First-principles data

## AgAuF5 [C2/c]
r2SCAN+rVV10 results
⟨V_Bader⟩(Ag): 15.2 Å^3
⟨V_Bader⟩(Au): 17.1 Å^3
⟨V_Bader⟩(F): 12.1 Å^3